Relaxed structures from a DFT study of these cases:
- C on O's site with added H near the interface of amorphous HfO2 on amorphous In3GaZn2O8
- C on O's site near the interface of amorphous HfO2 on amorphous In3GaZn2O8

They can include metastable forms and reference structures, such as a clean host or a free molecule. Learned potentials proposed many of the starting structures, and made any amorphous part.

A periodic cell (CGa10HHf40In30O159Zn20, charge +4, net moment 1 μB), relaxed in r2SCAN:
261
Lattice="11 0 0 0 11 0 0 0 26.6804" pbc="T T T"
O 7.923 0.962 0.023
In 1.752 9.265 0.293
O 4.351 5.724 0.356
O 5.096 0.013 0.554
Ga 0.852 4.096 0.774
O 3.488 8.252 0.768
O 10.538 5.413 0.935
In 9.644 1.841 0.964
Zn 5.046 1.904 1.058
O 0.439 7.789 1.169
Zn 6.928 7.406 1.445
O 6.975 5.311 1.454
O 7.45 9.625 1.492
O 8.881 7.348 1.623
In 9.633 9.418 1.814
O 0.577 2.634 1.938
O 0.723 10.217 1.939
In 1.872 0.965 2.033
In 4.874 9.498 1.985
O 1.946 5.033 2.06
In 3.667 6.49 2.136
Zn 7.208 0.423 2.16
In 8.877 5.274 2.301
O 3.558 2.178 2.391
Ga 0.742 6.455 2.441
O 9.234 0.435 2.516
O 6.361 2.257 2.529
Zn 5.914 4.122 2.497
O 9.121 3.216 2.739
O 5.399 7.601 2.8
O 3.163 10.422 2.973
Zn 2.995 3.774 3.314
O 2.133 7.303 3.376
O 4.571 4.996 3.542
O 5.852 10.691 3.554
Zn 4.353 0.906 3.737
O 10.53 5.852 3.7
In 1.582 9.239 3.717
Zn 7.788 2.308 3.867
In 10.934 3.438 3.942
O 10.302 9.099 3.901
O 0.73 1.313 4.227
O 7.9 5.668 4.194
In 10.03 0.139 4.533
In 5.798 6.595 4.659
In 9.27 7.385 4.651
O 1.818 3.77 4.89
O 8.085 0.656 4.989
O 7.31 8.07 5.045
In 6.7 9.959 5.342
O 3.628 1.498 5.389
O 7.049 3.056 5.52
O 9.739 3.59 5.667
Ga 8.062 4.637 5.748
O 3.892 6.899 5.776
O 1.896 9.26 5.791
In 1.632 1.63 6.123
In 2.595 5.282 6.122
O 6.269 5.392 6.292
Zn 5.373 3.502 6.372
O 4.766 9.762 6.371
O 9.954 8.108 6.496
Ga 3.414 8.495 6.495
O 10.791 0.236 6.558
Ga 4.281 0.499 6.779
In 7.678 1.514 6.898
Zn 0.342 9.364 6.93
O 3.766 3.976 7.219
O 8.802 5.482 7.28
O 0.931 5.647 7.265
O 7.415 10.459 7.282
O 5.601 1.625 7.397
In 10.485 4.098 7.637
O 2.765 0.577 7.821
Ga 9.149 7.211 7.819
O 0.863 2.472 7.95
Zn 6.667 5.967 8.065
O 9.009 2.305 8.223
O 2.919 8.198 8.332
In 10.443 0.747 8.579
O 6.555 4.047 8.716
Zn 1.294 6.879 8.661
O 7.561 7.613 8.672
O 0.529 9.782 8.926
In 4.553 4.369 9.127
In 6.981 9.63 9.085
O 10.369 7.183 9.23
Zn 5.397 1.349 9.3
Zn 2.183 2.195 9.334
In 2.682 10.096 9.331
O 2.863 5.442 9.604
O 4.907 10.455 9.632
O 10.017 4.409 9.725
O 5.412 6.372 9.675
O 8.975 10.179 9.746
In 8.085 3.341 9.915
O 4.061 2.555 10.05
Ga 10.285 8.87 10.139
In 3.693 7.332 10.214
O 7.039 1.435 10.305
O 10.495 1.31 10.577
O 2.256 0.589 10.686
O 1.501 7.274 10.715
Ga 9.649 5.929 10.768
In 6.869 7.003 11.107
O 6.528 9.04 11.104
In 1.617 5.173 11.208
O 1.731 3.123 11.268
O 7.896 5.21 11.273
O 9.019 7.655 11.266
In 8.651 0.597 11.369
O 3.364 9.067 11.371
H 6.062 1.297 11.507
Ga 5.02 9.996 11.567
Zn 0.725 0.22 11.769
O 10.966 9.436 11.848
In 3.378 1.863 11.956
O 8.676 2.709 11.96
In 10.751 2.961 12.081
O 5.409 0.927 12.214
O 10.725 5.213 12.156
O 5.176 6.834 12.513
O 5.028 3.943 12.64
In 1.557 8.141 12.631
Zn 7.99 4.182 12.981
O 2.342 5.989 13.03
In 9.252 8.677 13.095
O 8.172 10.608 13.126
O 10.808 1.137 13.216
Ga 4.09 5.654 13.34
C 5.986 3.87 13.397
O 5.141 9.849 13.535
O 2.614 0.922 13.623
O 10.868 7.461 13.771
O 0.86 3.615 13.977
O 7.73 7.616 13.974
Zn 5.876 8.052 13.954
Hf 6.334 0.347 14.338
Hf 0.098 5.523 14.335
O 9.167 4.576 14.399
Zn 3.346 10.273 14.436
O 2.555 8.47 14.454
Zn 9.656 0.45 14.74
Hf 1.056 1.781 14.844
O 5.252 1.962 15.065
O 4.291 5.364 15.117
O 0.403 10.75 15.431
O 7.955 0.277 15.551
Zn 8.275 6.716 15.555
O 10.245 2.188 15.729
O 5.04 7.99 15.695
O 1.55 5.934 15.823
Hf 3.213 7.135 15.778
Hf 5.72 3.918 15.88
O 10.035 5.944 16.149
O 5.577 10.676 16.072
O 2.401 2.332 16.251
O 6.906 5.463 16.329
O 2.942 10.69 16.324
O 7.45 2.822 16.364
Hf 9.252 3.832 16.38
Hf 4.243 1.153 16.882
Hf 1.208 9.765 16.953
O 7.693 7.942 17.074
O 4.54 3.411 17.341
Hf 5.87 8.96 17.271
Hf 7.835 1.002 17.431
O 2.494 8.01 17.413
O 0.127 4.086 17.521
O 10.768 8.239 17.465
Hf 0.514 6.298 17.626
O 9.561 10.728 17.748
Hf 2.023 3.321 17.946
O 8.677 4.721 18.13
O 5.931 1.302 18.265
Hf 7.128 6.038 18.338
O 9.203 2.135 18.359
O 5.284 7.422 18.416
Hf 9.039 8.85 18.429
O 4.525 9.97 18.54
O 7.245 10.098 18.512
O 1.254 10.743 18.634
O 3.34 1.845 18.689
O 2.135 5.22 18.67
O 0.866 2.211 19.184
O 5.983 4.791 19.213
Hf 10.443 0.626 19.392
Hf 5.243 3.003 19.488
Hf 10.058 3.74 19.471
O 10.681 5.91 19.495
O 8.334 7.223 19.532
Hf 3.648 8.235 19.506
O 1.554 7.812 19.872
O 10.007 9.532 20.084
Hf 5.902 10.758 20.085
Hf 2.492 0.748 20.214
O 6.837 2.433 20.507
O 3.674 6.56 20.628
O 8.649 4.566 20.665
Hf 1.551 5.852 20.659
O 4.525 1.085 20.767
O 9.793 2.046 20.796
O 2.735 9.805 20.834
O 5.08 9.08 20.94
O 0.615 0.259 21.113
O 4.314 3.724 21.146
O 0.455 4.08 21.075
Hf 9.302 6.371 21.198
Hf 0.715 9.126 21.29
O 7.364 10.66 21.386
O 2.3 2.017 21.79
O 0.116 7.015 21.902
Hf 7.548 3.482 22.013
O 8.053 7.635 22.134
Hf 0.307 2.231 22.177
Hf 4.429 5.534 22.243
O 6.442 5.201 22.397
O 2.289 5.689 22.536
Hf 4.177 2.202 22.709
Hf 3.915 9.181 22.683
Hf 8.224 9.551 22.713
O 1.982 8.601 22.89
O 10.235 9.414 22.862
O 8.882 5.352 23.072
O 4.202 0.086 23.163
O 6.228 2.385 23.264
O 8.936 2.636 23.333
O 4.818 7.392 23.288
O 4.053 4.091 23.633
O 0.604 0.722 23.78
Hf 7.284 6.588 23.833
O 0.474 3.318 23.878
Hf 1.374 6.879 23.864
O 7.285 8.653 24.299
O 8.626 10.941 24.301
O 3.248 1.895 24.616
Hf 9.733 4.245 24.608
Hf 7.531 1.73 24.729
Hf 10.524 10.276 24.747
O 10.958 5.935 24.939
O 3.783 9.223 24.898
O 6.149 0.207 24.952
O 5.778 5.811 25.021
O 2.826 6.307 25.072
Hf 4.146 0.155 25.309
Hf 1.196 1.917 25.324
O 0.606 8.521 25.285
O 8.455 6.246 25.5
O 8.067 3.518 25.557
Hf 3.87 4.307 25.611
Hf 4.504 7.381 25.627
Hf 7.292 9.886 26.092
O 10.617 3.137 26.229
O 9.307 9.16 26.247
O 10.865 0.58 26.263
O 5.331 3.134 26.317
O 2.191 3.528 26.335
Zn 6.754 4.687 26.333
Hf 10.068 7.142 26.382
O 2.404 0.327 26.541
O 6.051 8.293 26.593

A periodic cell (CGa10HHf40In30O159Zn20, charge +4, net moment 1 μB), relaxed in r2SCAN:
261
Lattice="11 0 0 0 11 0 0 0 26.6804" pbc="T T T"
O 7.903 0.964 0.014
In 1.732 9.252 0.295
O 4.325 5.721 0.357
O 5.094 10.99 0.543
Ga 0.824 4.085 0.768
O 3.467 8.239 0.765
O 10.504 5.393 0.921
In 9.623 1.822 0.969
Zn 5.056 1.876 1.063
O 0.421 7.769 1.159
O 6.962 5.292 1.454
Zn 6.91 7.386 1.45
O 7.438 9.622 1.501
O 8.86 7.333 1.621
In 9.619 9.396 1.82
O 0.562 2.612 1.925
O 0.706 10.192 1.94
In 1.854 0.941 2.029
O 1.923 5.019 2.048
In 4.859 9.478 1.979
In 3.65 6.477 2.143
Zn 7.205 0.405 2.212
In 8.861 5.253 2.31
O 3.547 2.148 2.377
Ga 0.727 6.444 2.435
O 9.225 0.41 2.517
Zn 5.905 4.099 2.496
O 6.35 2.236 2.554
O 9.101 3.19 2.731
O 5.383 7.582 2.797
O 3.144 10.398 2.965
Zn 2.988 3.75 3.284
O 2.116 7.286 3.372
O 4.556 4.977 3.529
O 5.825 10.668 3.55
Zn 4.33 0.884 3.737
O 10.511 5.849 3.685
In 1.57 9.223 3.73
Zn 7.776 2.316 3.908
In 10.93 3.408 3.923
O 10.293 9.073 3.912
O 0.701 1.277 4.22
O 7.887 5.628 4.212
In 9.995 0.11 4.541
In 9.256 7.359 4.649
In 5.791 6.565 4.655
O 1.817 3.735 4.851
O 8.059 0.649 4.997
O 7.298 8.049 5.002
In 6.679 9.931 5.322
O 3.597 1.421 5.395
O 7.058 3.032 5.578
O 9.755 3.625 5.627
Ga 8.063 4.612 5.783
O 3.886 6.867 5.757
O 1.885 9.196 5.802
In 1.618 1.553 6.11
In 2.579 5.256 6.068
O 6.265 5.392 6.306
Zn 5.388 3.474 6.433
O 4.761 9.716 6.381
O 10.797 0.137 6.541
O 9.892 8.042 6.524
Ga 3.411 8.447 6.514
Ga 4.268 0.452 6.801
Zn 0.33 9.256 6.938
In 7.63 1.451 6.965
O 3.742 3.964 7.189
O 0.89 5.631 7.175
O 7.449 10.376 7.233
O 5.564 1.582 7.412
O 8.767 5.381 7.382
In 10.526 4.04 7.605
O 2.743 0.517 7.828
Ga 9.08 7.143 7.84
O 0.874 2.401 7.925
O 9.096 2.337 8.095
Zn 6.596 5.923 8.098
O 2.921 8.132 8.347
In 10.399 0.646 8.526
O 6.465 4.006 8.693
Zn 1.275 6.758 8.655
O 7.492 7.555 8.723
O 0.555 9.692 8.928
In 4.453 4.37 9.112
In 6.969 9.659 9.063
O 10.312 7.072 9.228
Zn 2.192 2.113 9.297
In 2.696 10.039 9.331
Zn 5.412 1.34 9.391
O 2.711 5.417 9.523
O 4.883 10.433 9.614
O 7.266 1.222 9.735
O 9.021 10.032 9.705
In 8.082 3.312 9.769
O 10.166 4.263 9.786
O 5.331 6.277 9.828
O 4.044 2.538 10.005
Ga 10.357 8.776 10.166
In 3.592 7.256 10.268
O 10.428 1.189 10.512
O 2.261 0.533 10.704
Ga 9.743 5.88 10.746
O 1.346 7.256 10.717
In 6.973 7.007 11.003
O 7.993 5.173 11.113
O 6.538 9.032 11.075
In 8.494 0.526 11.229
O 1.754 3.059 11.268
In 1.691 5.107 11.3
O 9.101 7.607 11.355
O 3.404 9.034 11.406
Ga 5.06 10.027 11.561
Zn 0.69 0.245 11.744
In 10.663 2.947 11.712
O 8.559 2.641 11.813
In 3.482 1.784 11.896
O 0.011 9.454 11.891
O 10.764 5.132 12.191
O 5.395 0.811 12.259
O 3.045 6.246 12.411
O 5.089 3.828 12.61
In 1.644 8.159 12.592
Zn 8.024 4.177 12.875
O 5.973 6.594 12.868
O 8.13 10.608 13.018
In 9.387 8.712 13.124
O 10.941 1.344 13.158
Ga 4.481 5.728 13.32
C 6.039 3.827 13.38
O 5.225 9.735 13.621
O 2.837 1.076 13.743
O 0.009 7.388 13.727
O 1.173 3.871 14.043
Zn 6.124 8.065 14.118
Hf 6.428 0.263 14.165
O 9.097 4.581 14.396
Hf 0.008 5.498 14.377
O 7.997 8.056 14.402
O 2.597 8.457 14.436
Zn 3.405 10.26 14.418
H 4.204 1.834 14.498
Zn 9.813 0.589 14.73
Hf 1.17 2.018 14.74
O 5.059 1.907 15.007
O 4.25 5.374 15.081
O 8.078 0.417 15.397
O 0.499 10.814 15.369
O 10.378 2.346 15.651
Zn 8.308 6.738 15.683
O 5.057 8.008 15.749
O 1.522 6.013 15.815
Hf 3.224 7.149 15.787
Hf 5.706 3.974 15.896
O 10.002 5.901 16.205
O 5.83 10.803 16.158
O 2.435 2.245 16.317
O 7.363 2.812 16.273
O 3.049 10.576 16.313
Hf 9.2 3.808 16.406
O 6.836 5.516 16.375
Hf 1.213 9.789 16.9
Hf 4.243 1.027 17.046
O 7.641 7.926 17.186
Hf 7.776 0.927 17.326
Hf 5.863 9.001 17.308
O 4.576 3.398 17.356
O 2.499 8.016 17.434
O 10.768 8.255 17.438
O 0.111 4.105 17.547
Hf 0.534 6.318 17.646
O 9.528 10.715 17.689
Hf 1.993 3.313 17.953
O 8.604 4.713 18.136
O 9.167 2.145 18.219
O 5.949 1.332 18.338
Hf 7.093 6.072 18.407
Hf 9.042 8.847 18.436
O 5.256 7.497 18.485
O 4.496 10.108 18.508
O 7.252 10.112 18.556
O 1.247 10.775 18.58
O 2.131 5.219 18.681
O 3.332 1.883 18.752
O 0.839 2.216 19.182
Hf 10.419 0.633 19.332
O 5.916 4.854 19.284
Hf 5.219 3.043 19.511
Hf 10.008 3.741 19.453
O 10.65 5.909 19.493
Hf 3.6 8.274 19.509
O 8.334 7.231 19.573
O 1.499 7.812 19.859
O 9.992 9.565 20.064
Hf 5.917 10.836 20.122
Hf 2.457 0.768 20.246
O 6.794 2.454 20.547
O 9.744 2.035 20.723
O 8.605 4.566 20.659
Hf 1.516 5.853 20.666
O 3.627 6.623 20.651
O 4.49 1.108 20.807
O 2.69 9.815 20.826
O 5.049 9.147 20.919
O 0.571 0.271 21.085
O 0.391 4.08 21.076
O 4.251 3.743 21.155
Hf 9.285 6.354 21.219
Hf 0.681 9.132 21.293
O 7.348 10.695 21.442
O 2.246 2.023 21.818
O 0.094 7.016 21.907
Hf 7.521 3.503 22.042
Hf 0.231 2.223 22.17
Hf 4.394 5.546 22.245
O 8.04 7.626 22.153
O 6.404 5.21 22.407
O 2.255 5.681 22.536
Hf 4.142 2.215 22.721
Hf 3.898 9.184 22.68
Hf 8.199 9.543 22.734
O 1.964 8.602 22.881
O 10.212 9.41 22.858
O 8.842 5.325 23.073
O 4.163 0.088 23.169
O 6.202 2.393 23.278
O 8.944 2.614 23.304
O 4.807 7.4 23.282
O 4.033 4.105 23.643
O 0.566 0.718 23.77
Hf 7.252 6.586 23.845
O 0.454 3.311 23.869
Hf 1.353 6.884 23.869
O 7.254 8.649 24.314
O 8.611 10.928 24.309
O 3.228 1.898 24.625
Hf 9.723 4.235 24.607
Hf 7.519 1.711 24.719
Hf 10.506 10.265 24.755
O 6.131 0.203 24.944
O 10.932 5.931 24.928
O 3.767 9.217 24.895
O 5.753 5.811 25.032
O 2.807 6.31 25.069
Hf 4.127 0.15 25.308
Hf 1.174 1.911 25.314
O 0.588 8.513 25.281
O 8.035 3.515 25.516
O 8.43 6.24 25.499
Hf 3.849 4.303 25.621
Hf 4.482 7.38 25.637
Hf 7.265 9.889 26.11
O 10.586 3.118 26.221
O 9.285 9.149 26.249
O 10.853 0.567 26.263
O 5.305 3.134 26.34
O 2.157 3.529 26.321
Zn 6.737 4.673 26.332
Hf 10.04 7.13 26.383
O 2.388 0.313 26.537
O 6.029 8.288 26.609

A periodic cell (CGa10HHf40In30O159Zn20, charge +4, net moment 1 μB), relaxed in r2SCAN:
261
Lattice="11 0 0 0 11 0 0 0 26.6804" pbc="T T T"
O 7.88 0.902 0.061
O 4.354 5.708 0.334
In 1.724 9.247 0.288
O 5.077 10.99 0.543
O 3.465 8.231 0.733
Ga 0.842 4.077 0.76
O 10.506 5.391 0.912
In 9.635 1.819 0.961
Zn 5.003 1.883 1.048
O 0.372 7.786 1.155
O 6.987 5.307 1.441
Zn 6.91 7.383 1.476
O 7.437 9.58 1.506
O 8.841 7.33 1.625
In 9.686 9.354 1.803
O 0.562 2.616 1.931
O 1.932 5.029 2.024
In 4.811 9.477 1.972
O 0.736 10.193 1.954
Zn 7.184 0.419 2.104
In 1.855 0.953 2.068
In 3.659 6.466 2.114
In 8.88 5.234 2.33
O 3.551 2.168 2.399
Ga 0.734 6.448 2.427
O 9.199 0.353 2.462
O 6.374 2.234 2.505
Zn 5.915 4.1 2.458
O 9.112 3.168 2.751
O 5.379 7.591 2.777
O 3.151 10.41 2.991
Zn 3.008 3.778 3.335
O 2.13 7.315 3.31
O 4.59 4.99 3.489
O 5.848 10.692 3.482
O 10.518 5.853 3.678
Zn 4.34 0.893 3.756
In 1.591 9.221 3.781
Zn 7.733 2.361 3.921
O 10.303 9.056 3.907
In 10.96 3.406 3.972
O 0.695 1.269 4.213
O 7.901 5.614 4.226
In 9.979 0.095 4.506
In 5.769 6.558 4.668
In 9.249 7.353 4.673
O 8.037 0.649 4.934
O 1.842 3.815 4.87
O 7.286 8.062 4.919
In 6.674 9.928 5.317
O 3.533 1.383 5.392
O 7.048 3.072 5.614
O 9.773 3.581 5.669
Ga 8.094 4.622 5.816
O 3.87 6.858 5.754
O 1.905 9.176 5.842
In 1.568 1.381 6.161
In 2.612 5.223 6.221
O 6.311 5.446 6.344
O 4.764 9.703 6.315
O 10.745 0.085 6.504
O 9.907 7.98 6.539
Ga 3.427 8.416 6.603
Ga 4.259 0.424 6.777
Zn 5.5 3.576 6.791
In 7.676 1.446 6.883
Zn 0.333 9.201 6.963
O 7.447 10.39 7.242
O 5.593 1.56 7.34
O 8.816 5.343 7.397
O 1.005 5.542 7.448
O 3.813 4.126 7.473
In 10.537 3.996 7.682
O 2.764 0.427 7.834
O 0.846 2.319 7.918
Ga 9.156 7.082 7.906
Zn 6.499 6.009 8.148
O 9.012 2.253 8.184
O 3.017 8.101 8.431
In 10.373 0.583 8.539
O 6.386 4.041 8.748
O 7.563 7.555 8.739
O 0.552 9.736 8.883
Zn 1.403 6.658 8.974
In 7.055 9.617 9.1
Zn 5.38 1.278 9.254
Zn 2.17 2.063 9.322
O 10.395 7.028 9.269
In 2.675 9.976 9.418
In 4.399 4.445 9.491
O 4.973 10.38 9.623
O 9.073 10.061 9.723
In 8.006 3.337 9.826
O 10.044 4.245 9.794
O 5.37 6.389 9.773
O 4.05 2.461 9.927
O 7.09 1.337 10.148
O 2.729 5.596 10.152
Ga 10.541 8.768 10.257
O 10.509 1.209 10.494
In 3.74 7.372 10.578
O 2.346 0.539 10.723
O 1.325 7.811 10.729
Ga 9.799 5.913 10.773
O 1.697 3.046 11.138
In 6.991 7.039 11.093
O 8.018 5.239 11.168
O 6.663 9.102 11.17
In 8.672 0.525 11.287
O 9.155 7.658 11.334
H 6.158 1.329 11.449
In 10.673 3.04 11.585
O 3.484 9.157 11.551
Ga 5.133 10.068 11.574
Zn 0.806 0.342 11.819
O 8.617 2.677 11.842
In 3.504 2.008 11.936
In 2.025 4.887 12.033
O 10.881 9.642 12.033
O 5.53 0.99 12.181
O 10.883 5.255 12.172
O 4.068 4.083 12.258
O 5.317 6.917 12.509
In 1.472 8.287 12.75
Zn 8.047 4.161 12.889
O 10.887 1.472 13.123
In 9.21 8.764 13.117
O 8.188 10.729 13.131
O 2.683 6.49 13.32
Ga 4.571 5.462 13.376
O 2.687 1.037 13.586
C 6.27 4.275 13.594
O 5.211 9.979 13.591
O 1.217 3.934 13.932
O 10.788 7.489 13.86
Zn 5.868 8.147 13.962
O 7.723 7.743 14.066
Hf 6.418 0.495 14.293
O 9.168 4.604 14.4
Hf 10.983 5.583 14.381
Zn 3.385 10.381 14.361
Zn 9.765 0.694 14.613
Hf 1.19 2.041 14.667
O 2.234 8.802 14.667
O 5.266 2.05 15.091
O 4.243 5.401 15.218
O 0.455 10.972 15.381
O 8.072 0.597 15.462
Hf 3.088 7.102 15.493
O 10.421 2.437 15.618
Zn 8.254 6.773 15.589
O 4.881 8.1 15.65
Hf 5.691 4.008 15.893
O 1.425 5.965 15.872
O 5.804 10.815 16.128
O 2.458 2.399 16.223
O 9.924 5.949 16.298
O 3.089 10.745 16.302
Hf 9.276 3.841 16.389
O 6.861 5.56 16.386
O 7.437 2.95 16.473
Hf 1.308 9.797 16.699
Hf 4.282 1.251 16.841
O 7.597 8.038 17.051
Hf 5.767 9.037 17.204
O 2.475 7.903 17.339
Hf 7.776 1.02 17.394
O 4.542 3.486 17.395
O 10.762 8.332 17.38
O 0.121 4.133 17.59
Hf 0.604 6.45 17.69
O 9.461 10.768 17.703
Hf 2.024 3.357 17.913
O 8.646 4.766 18.206
O 5.894 1.329 18.285
O 9.216 2.191 18.27
Hf 6.944 6.207 18.34
Hf 9.017 8.878 18.349
O 5.268 7.439 18.42
O 4.465 9.952 18.542
O 7.195 10.111 18.524
O 1.265 10.72 18.491
O 3.338 1.883 18.668
O 2.15 5.224 18.723
O 0.881 2.189 19.14
Hf 10.478 0.599 19.279
O 6.08 4.775 19.258
Hf 3.55 8.205 19.411
Hf 5.223 2.997 19.477
Hf 10.134 3.697 19.487
O 10.64 5.875 19.506
O 8.321 7.224 19.477
O 1.451 7.743 19.758
O 9.993 9.527 20.012
Hf 2.494 0.693 20.111
Hf 5.89 10.727 20.078
O 6.814 2.413 20.515
O 4.503 1.069 20.737
O 9.831 1.973 20.743
O 8.697 4.489 20.694
Hf 1.522 5.812 20.668
O 3.616 6.604 20.653
O 2.697 9.724 20.748
O 5.067 9.065 20.922
O 0.631 0.202 21.032
O 4.281 3.723 21.128
O 0.497 4.017 21.07
Hf 9.266 6.343 21.149
Hf 0.674 9.092 21.228
O 7.328 10.667 21.414
O 2.295 1.946 21.734
O 0.075 6.984 21.884
Hf 7.508 3.468 22.002
Hf 0.323 2.143 22.136
O 8.022 7.616 22.102
Hf 4.392 5.515 22.232
O 6.41 5.191 22.367
O 2.261 5.657 22.546
Hf 3.897 9.139 22.622
Hf 4.142 2.163 22.673
Hf 8.194 9.53 22.692
O 1.952 8.569 22.836
O 10.207 9.412 22.82
O 4.176 0.043 23.13
O 8.846 5.33 23.07
O 6.19 2.364 23.271
O 8.879 2.599 23.321
O 4.807 7.366 23.28
O 4.029 4.062 23.62
O 0.6 0.671 23.757
O 0.438 3.25 23.846
Hf 7.256 6.563 23.798
Hf 1.352 6.87 23.85
O 7.256 8.626 24.283
O 8.593 10.908 24.313
O 3.221 1.852 24.583
Hf 9.72 4.189 24.572
Hf 7.487 1.712 24.713
Hf 10.503 10.242 24.722
O 6.124 0.171 24.936
O 10.929 5.899 24.905
O 3.764 9.188 24.869
O 5.76 5.78 24.999
O 2.811 6.301 25.066
Hf 4.118 0.115 25.277
Hf 1.182 1.883 25.309
O 0.583 8.491 25.264
O 8.409 6.228 25.492
O 8.068 3.468 25.574
Hf 3.866 4.286 25.596
Hf 4.489 7.362 25.603
Hf 7.28 9.853 26.047
O 10.836 0.548 26.241
O 10.611 3.11 26.217
O 9.283 9.122 26.236
O 5.326 3.112 26.309
O 2.178 3.503 26.308
Zn 6.768 4.689 26.311
Hf 10.035 7.091 26.347
O 2.386 0.3 26.525
O 6.054 8.274 26.605
